Simulation summary

tetragonal ordered Sn0.125Si0.875 in P-4m2, no. 115 / PBEsol / volume per atom: 21.6 A^3/atom
tetragonal W2RhCo in I4/mmm, no. 139 / MACE-MPA-0 (machine-learned potential) / Hill shear modulus: 134.8 GPa / Hill-averaged Young's modulus: 352.0 GPa / elastic modulus C11: 421.4 GPa / elastic modulus C12: 289.6 GPa / elastic modulus C13: 197.2 GPa / elastic modulus C33: 509.3 GPa
cubic MgSeO in P213, no. 198 / MGGAC / mh* (harmonic average over directions): 1.474 m_e
TiAg in Pmma, +2.4% biaxial strain in the (010) plane, other dimensions held / PBEsol (remark: without LO-TO splitting) / top zone-centre optical mode: 204 cm-1
tetragonal ZrGaSe in P4/nmm, no. 129 / PBEsol / out-of-plane (c-axis) ρλ product: 30.53 10⁻¹⁶ Ω m²
trigonal Cs2RbCl3 in P-3m1, no. 164 / MACE-MPA-0 (machine-learned potential) / volume per atom: 41.5 A^3/atom
Ta2WSnS8 in P3m1, on the lattice of Ta2WSnSe8 / rVV10 (remark: without LO-TO splitting) / top zone-centre optical mode: 377 cm-1
monoclinic ordered Ba0.2Sr0.8O in C2/m, no. 12 / rigid-ion Morse (force field) / Hill shear modulus: 38.19 GPa / Hill-averaged Young's modulus: 97.12 GPa / Poisson's ratio from the Hill-averaged bulk and shear moduli: 0.271 / polycrystalline longitudinal sound velocity: 4.786 km/s / aggregate shear-wave velocity VS: 2.681 km/s / Debye temperature ΘD from the average sound velocity: 340.6 K
Au2Al in Fm-3m / HSE06 / volume per atom: 18.4 A^3/atom
rhombohedral C5P4 in R3c, no. 161 / rVV10 (remark: without LO-TO splitting) / top zone-centre optical mode: 1493 cm-1
orthorhombic Li4CuNBrCl in Imm2, no. 44, +0.5% equibiaxial strain in (010) / r2SCAN / volume per atom: 16.5 A^3/atom
triclinic Mg2ZnCd3O6 in P1, no. 1 / WC / enthalpy of mixing ΔH_mix from the Cc end members MgZn2O3 and MgCd2O3: 11.31 meV atom⁻¹